With r2SCAN+rVV10, we obtain for the reaction Ta-N + HCl → Ta-Cl + H-N of one molecule with one Ta-N bond in amorphous Ta3N5 (at one 2.06 Å bond picked as typical, with the attacked Ta bonded to 5 N, and the leaving N to 4 Ta at angles of 100°, 112° and 134° to the bond) (remark: this method missed its lab check on reaction energies; a learned potential made the glass; other bonds change too; the search is unsure in glasses with a metal; the molecule splits at another bond first; the attacked bond doesn't fully break) a reaction energy (from the free gas and the empty glass, negative if favourable) of 1.91 eV.